Computed values

Compound, Space group, System, Functional, Remark, Result
amorphous Al2O3 surface at a coverage of 7.2 OH per nm², -, "F atom (bonded to Si; accepting an H bond from O; one of 2 alike) of intact adsorbed SiF2, coverage 0.90 per nm²", r²SCAN ΔSCF on r²SCAN+rVV10 geometries, "not checked against measurements; one small patch, and a learned potential made the glass; the surface is metastable, as it has a lower form; a bond of the surface opens", core-level F 1s binding-energy shift (relative to F bonded to Si in gaseous SiF2) -2.46 eV; initial-state part of the F 1s shift (relative to F bonded to Si in gaseous SiF2) -1.23 eV; final-state (screening) part of the F 1s shift (relative to F bonded to Si in gaseous SiF2) -1.23 eV
"monoclinic (P21/c) HfO2 with Y on 12.5% of the cation sites and compensating vacancies on 3.12% of the O sites, with the dopants filling adjacent cation planes in turn, normal to the polar phase's a axis", -, "stress-free, Hf28Y4O62 cell", r²SCAN+rVV10, -, monoclinic angle 98.9 degrees; volume per cation site 35.00 Å³
reaction step Ta(NH3)I2(ad) → Ta(NH2)(HI)I(ad) over ε-TaN(10-11) with nitrogen termination, -, -, optB88-vdW//rev-vdW-DF2, this method puts whole depositions too far uphill, reaction energy (each species adsorbed separately) 1.33 eV
"m-Hf0.5Zr0.5O2 (001) slab in vacuum (P21/c, 6 cation layers)", -, "Hf and Zr in alternate planes, with 2 HCl taken up on each face per 27 Å² cell", r²SCAN+rVV10, not checked against measurements; sensitive to the arrangement of H, change from the bulk in the spacing between cation layers 1 and 2 (counted from the face with the higher vacuum level) 1.4 %; change from the bulk in the spacing between cation layers 2 and 3 (counted from the face with the higher vacuum level) 1.0 %; change from the bulk in the spacing between cation layers 3 and 4 (counted from the face with the higher vacuum level) 0.9 %; change from the bulk in the spacing between cation layers 4 and 5 (counted from the face with the higher vacuum level) 1.0 %; change from the bulk in the spacing between cation layers 5 and 6 (counted from the face with the higher vacuum level) 1.3 %
an isolated pair of neutral Be and V atoms, -, "lowest electronic state found, classical scattering by the repulsive part of the potential, by centre-of-mass energy", scalar-relativistic r²SCAN, not checked against measurements, momentum-transfer cross section (at 100 eV) 1.72 Å²; momentum-transfer cross section (at 300 eV) 0.897 Å²; momentum-transfer cross section (at 1000 eV) 0.362 Å²; momentum-transfer cross section (at 3000 eV) 0.138 Å²
the reaction Ru(dmbd)(CO)3* + O* → Ru(CH3C(CH)C(CH2)CH3)(CO)3* + OH* on Ru(0001) precovered with 5.0 O per nm², -, "1.59 nm² cell, dmbd: 2,3-dimethylbutadiene", harmonic transition-state theory on r²SCAN+rVV10//rev-vdW-DF2, "the same calculation in rev-vdW-DF2 missed its lab check on clean surfaces' barriers; may be too fast, as any rise to the separated fragments isn't counted", "log10 of the forward rate constant in s⁻¹ (200 °C, per site at unit coverages) -1.9; log10 of the forward rate constant in s⁻¹ (300 °C, per site at unit coverages) 0.9; log10 of the forward rate constant in s⁻¹ (400 °C, per site at unit coverages) 2.8"
bare W(110) surface, -, "tetrakis(dimethylamido)hafnium adsorbed on a full inhibitor layer of (dimethylamino)trimethylsilane (bound by SiMe3(NMe2) → SiC5H14N* + ½ H2; 2.0 per nm²), less one molecule per cell,, 1.48 nm² cell, gas at 10 Pa", transition-state theory on r²SCAN+rVV10, not checked against measurements; with estimated vibrations, "log10 of the equilibrium fractional coverage by the intact molecule, ignoring reactions (250 °C) 0.0"
"N dangling bond bonded to two Si, close to the interface of Si3N4 on polar Al0.25Ga0.75N faces", -, "3.3 Å into the amorphous Si3N4 from interface 1, the metal face, (0001), of Al0.25Ga0.75N against Si3N4, total charge 0, reaction: N• + H2 → N-H + H", r²SCAN, one path at one site in one model; only H's modes are counted; not checked against measurements, zero-point correction to the forward barrier (with hydrogen) -0.112 eV; zero-point correction to the forward barrier (with deuterium) -0.080 eV; zero-point correction to the reverse barrier (with hydrogen) -0.086 eV; zero-point correction to the reverse barrier (with deuterium) -0.061 eV; zero-point correction to the reaction energy (with hydrogen) -0.027 eV; zero-point correction to the reaction energy (with deuterium) -0.019 eV
a-InZnO (In:Zn = 1:5), -, "Zn atom (neighbours O at 1.94, 1.96, 1.96 and 2.14 Å; nearest metal Zn at 2.82 Å; 1.97 Å from the defect) at an O vacancy (charge +1; the missing O was bonded to 2 In and 2 Zn; nearest metals Zn at 2.0 Å, In at 2.3 Å, Zn at 2.5 Å, In at 2.9 Å and Zn at 3.3 Å)", r²SCAN, a learned potential made the glass; it may ionize in a larger cell; this form is never the stable one in HSE06, net s spin on the atom (in its PAW sphere) 0.011 electrons; net p spin on the atom (in its PAW sphere) 0.010 electrons; net d spin on the atom (in its PAW sphere) 0.006 electrons
gas-phase reaction Mo(NMe2)6 + H2O → Mo(NMe2)5(OH) + HNMe2, -, -, PBE0-D3(BJ), not checked against measurements, reaction enthalpy at 298 K -15.7 kJ/mol; reaction entropy at 298 K and 1 bar 63 J/(mol K)
amorphous In-Ga-Zn oxide (In:Ga:Zn = 3:2:1), -, "In atom (neighbours O at 2.08, 2.10, 2.17, 2.18 and 2.29 Å; nearest metal In at 3.20 Å; 2.25 Å from the defect) at an O vacancy (charge +1; the missing O was bonded to 3 In and 1 Ga; nearest metals Ga at 1.8 Å, In at 2.3 Å, In at 2.6 Å, In at 2.7 Å and In at 3.7 Å)", r²SCAN, a learned potential made the glass; this form is never the stable one in HSE06, net s spin on the atom (in its PAW sphere) 0.019 electrons; net p spin on the atom (in its PAW sphere) 0.014 electrons; net d spin on the atom (in its PAW sphere) 0.006 electrons
an isolated pair of neutral Co and Ta atoms, -, "lowest electronic state found, head-on collision, by centre-of-mass energy", scalar-relativistic ωB97M-V, "not checked against measurements; lacks spin-orbit coupling, which matters here", distance of closest approach (at 1 eV) 1.710 Å; distance of closest approach (at 3 eV) 1.596 Å; distance of closest approach (at 10 eV) 1.437 Å; distance of closest approach (at 30 eV) 1.260 Å; distance of closest approach (at 100 eV) 1.043 Å
AuSn2, Pbca, "r2SCAN structure, axes a < b < c", r²SCAN, -, ballistic conductance per area (across the (001) plane) 0.237 ×10¹⁵ S/m²; ballistic conductance per area (across the (100) plane) 0.306 ×10¹⁵ S/m²; ballistic conductance per area (across the (010) plane) 0.302 ×10¹⁵ S/m²; ballistic conductance per area (across the (110) plane) 0.306 ×10¹⁵ S/m²; ballistic conductance per area (across the (101) plane) 0.296 ×10¹⁵ S/m²; ballistic conductance per area (across the (011) plane) 0.287 ×10¹⁵ S/m²
a-GaZnO (Ga:Zn = 1:1), -, "Zn atom (neighbours O at 1.92, 1.96, 1.98 and 2.01 Å; nearest metal Zn at 2.92 Å; 4.99 Å from the defect) at an O vacancy (charge +1; the missing O was bonded to 2 Ga and 1 Zn; nearest metals Ga at 1.9 Å, Ga at 1.9 Å, Ga at 3.5 Å, Ga at 3.6 Å and Zn at 3.6 Å)", HSE06 on r²SCAN geometries, not checked against measurements; a learned potential made the glass; the structure isn't a minimum in HSE06; the isotropic part lacks core polarization; this form is never the stable one in HSE06, isotropic ⁶⁷Zn hyperfine coupling 7.1 MHz; principal ⁶⁷Zn hyperfine value (smallest in size) 6.0 MHz; principal ⁶⁷Zn hyperfine value (middle in size) 6.4 MHz; principal ⁶⁷Zn hyperfine value (largest in size) 9.0 MHz
Al adatom on Al/Y-terminated D019 Al3Y(10-10), -, "ideal cut, lowest-energy termination", RPBE + transition-state theory with r²SCAN vibrations, the same calculation in r2SCAN missed its lab check on pure metals' adatoms, "log10 of the defect's own diffusion coefficient in cm²/s at 300 °C (along [001]) -12.5; log10 of the surface mass-transport diffusivity δD in cm³/s at 100 °C (along [001], stoichiometric crystal) -28.6; log10 of the surface mass-transport diffusivity δD in cm³/s at 300 °C (along [001], stoichiometric crystal) -22.1; log10 of the surface mass-transport diffusivity δD in cm³/s at 400 °C (along [001], stoichiometric crystal) -20.2"
"Cl atom transfer from adsorbed TaCl2 to the Si-terminated TaSi2(10-12) surface, leaving TaCl*", -, -, harmonic transition-state theory on rev-vdW-DF2, this method missed its lab check on barriers, "log10 of the forward rate constant in s⁻¹ (200 °C) 10.3; log10 of the forward rate constant in s⁻¹ (300 °C) 10.7; log10 of the forward rate constant in s⁻¹ (400 °C) 11.0; log10 of the backward rate constant in s⁻¹ (300 °C, per site at unit coverages) 9.7"
polar Pca2₁ ZrO2 containing Ca on 3.12% of cation sites together with compensating O-site vacancies on 1.56% of O sites, -, "clamped to the polar phase's (001) plane at 0% biaxial strain, in its own lowest orientation, one quasi-random Zr31CaO63 cell", r²SCAN+rVV10, -, volume per cation site 34.07 Å³; mean in-plane stress (positive if tensile) 0.0 GPa
InGaZnO4, P2/m, "vacancy of O next to a vacancy of Zn, Ga and Zn ordered in rows, charge +1, spin 1/2, on the O site with 2 Ga and 2 Zn at a mean 1.99 Å, about C1 symmetry, nucleus: Zn with 4 O at 1.96 to 2.03 Å, 4.41 Å from the atom with the most spin", DD-PBE0 on HSE06 geometries, -, quadrupole coupling eQVzz/h of ⁶⁷Zn 8.40 MHz; net spin on the atom (in its Voronoi cell) 0.002 electrons
product complex for the gas-phase ligand-exchange reaction ZrF4 + SiH2Cl2 → ZrClF3 + SiH2ClF, -, singlet, ωB97X-D3(BJ), -, Si-F distance (bond that the reaction forms) 1.64 Å; Si-F Mayer bond order (bond that the reaction forms) 0.89
amorphous In-Ga-Zn oxide (In:Ga:Zn = 1:1:2), -, "H atom (neighbours Ga at 1.56 Å (which has 3 O), In at 2.42 Å (5 O); nearest O at 2.43 and 2.55 Å) at interstitial H (charge -1; as H on metal; nearest metals Ga at 1.6 Å, Ga at 2.4 Å, In at 2.4 Å, Zn at 2.5 Å and Zn at 3.2 Å)", HSE06 on r²SCAN geometries, "such values missed their lab check, which had only other elements; a learned potential made the glass; usually not the lowest form at this charge", quadrupole coupling C_Q of ²H 0.073 MHz; field-gradient asymmetry η 0.02
Ir, Fm-3m, "in biaxial tension in (100), equal strains in the plane, free along its normal", r²SCAN, -, stiffness of the softest long-wavelength acoustic wave (at 6% biaxial strain) 106.8 GPa
hydrogenated a-C containing 36 atom % H (C96H54 supercell), -, "one HF molecule, at one cell's bottleneck, in a ring of 24 C atoms, centred 1.69 Å from the nearest atom of the undisturbed glass, closest contact H to C 1.76 Å", r²SCAN+rVV10, the glass is a bond-switching model, length of the hop over the barrier 4.5 Å; largest net move of an atom of the glass in the hop over the barrier 0.2 Å; barrier of that single hop from its shallower side (at coarser settings) 0.62 eV; barrier of that single hop from its deeper side (at coarser settings) 0.72 eV
regular Si-O bond near the interface of HfO2/SiO2 on Si0.75Ge0.25(001) strained to Si, -, "0.5 Å into the amorphous SiO2 from interface 1, the upper (001) face of Si0.75Ge0.25 against SiO2, total charge 0, reaction: Si-O + H2O → Si-OH + H-O", r²SCAN, one path at one site in one model; the end differs between HSE06 and r2SCAN; not checked against measurements, reverse barrier 0.68 eV; reaction energy (final less initial state) 2.02 eV
pristine Cu(111), -, "Cl atom (in Cl5Si2; bonded to Si; Cl-Si 2.12 Å; one of 3 alike) of reacted Si2Cl6 (split into Cl5Si2 (on Cu) and Cl (on Cu)), coverage 1.14 per nm²", r²SCAN ΔSCF on r²SCAN+rVV10 geometries, not checked against measurements; other products may be lower, "core-level Cl 2p3/2 binding-energy shift (relative to Cl bonded to Si in gaseous Si2Cl6, after adding the adsorbate-free surface's work function) -2.68 eV; initial-state part of the Cl 2p3/2 shift (relative to Cl bonded to Si in gaseous Si2Cl6, after adding the adsorbate-free surface's work function) -0.25 eV; final-state (screening) part of the Cl 2p3/2 shift (relative to Cl bonded to Si in gaseous Si2Cl6, after adding the adsorbate-free surface's work function) -2.43 eV"